{"compound": "MnCO₃ (manganous carbonate)", "space_group": "P2/c", "system": "neutral vacant Mn site, 40-atom host supercell", "method": "r²SCAN", "remark": "not the ground state", "mean outward NN displacement Δr around the defect [Å]": 0.266, "maximum host-atom displacement [Å]": 0.380}
{"compound": "As4 Au1 Ba2 Cu3", "space_group": "P4̄m2", "system": "neutral Au-on-Cu antisite (4-fold site), 40-atom host supercell", "method": "r²SCAN", "mean outward NN displacement Δr around the defect [Å]": 0.088, "maximum host-atom displacement [Å]": 0.093}
{"compound": "Al1 Ir7", "space_group": "Fm3̄m", "system": "neutral Ir-on-Al antisite, 32-atom host supercell", "method": "r²SCAN", "mean outward NN displacement Δr around the defect [Å]": -0.008, "maximum host-atom displacement [Å]": 0.008}
{"compound": "Pb3SnS4", "space_group": "P-1", "system": "neutral Pb-on-Sn antisite, 32-atom cell", "method": "HSE06", "mean outward NN displacement Δr around the defect [Å]": 0.043, "maximum host-atom displacement [Å]": 0.045}
{"compound": "Ag1 F6 Ru1", "space_group": "R3̄", "system": "neutral vacant Ru site, 32-atom host supercell", "method": "r²SCAN", "mean outward NN displacement Δr around the defect [Å]": 0.513, "maximum host-atom displacement [Å]": 0.554}
{"compound": "Ca9 In3 N2", "space_group": "P3̄m1", "system": "neutral vacant In site (site 2 of 2), 28-atom host supercell", "method": "r²SCAN", "mean outward NN displacement Δr around the defect [Å]": 0.034, "maximum host-atom displacement [Å]": 0.084}
{"compound": "As1 Te1 Y1", "space_group": "P4/nmm", "system": "neutral vacant Y site, 48-atom host supercell", "method": "r²SCAN", "mean outward NN displacement Δr around the defect [Å]": -0.104, "maximum host-atom displacement [Å]": 0.246}
{"compound": "In1 Mg7", "space_group": "C2/m", "system": "neutral In-on-Mg antisite (next to 2 In and 10 Mg), 32-atom host supercell", "method": "r²SCAN", "mean outward NN displacement Δr around the defect [Å]": 0.003, "maximum host-atom displacement [Å]": 0.055}
{"compound": "Al2 Rh1 Ru1", "space_group": "Fm3̄m", "system": "neutral vacant Rh site, 32-atom host supercell", "method": "r²SCAN", "mean outward NN displacement Δr around the defect [Å]": -0.007, "maximum host-atom displacement [Å]": 0.013}
{"compound": "Au7GaSn2Sb2", "space_group": "I4/mmm", "system": "neutral Au vacancy (10-fold site), 24-atom cell", "method": "r²SCAN", "mean outward NN displacement Δr around the defect [Å]": -0.195, "maximum host-atom displacement [Å]": 0.736}
{"compound": "Nb6NiCu", "space_group": "I4/mmm", "system": "neutral Ni vacancy, 32-atom cell", "method": "r²SCAN", "mean outward NN displacement Δr around the defect [Å]": -0.018, "maximum host-atom displacement [Å]": 0.036}
{"compound": "Mg2 O4 Zr1", "space_group": "Fd3̄m", "system": "neutral vacant Mg site, 28-atom host supercell", "method": "r²SCAN", "mean outward NN displacement Δr around the defect [Å]": 0.208, "maximum host-atom displacement [Å]": 0.260}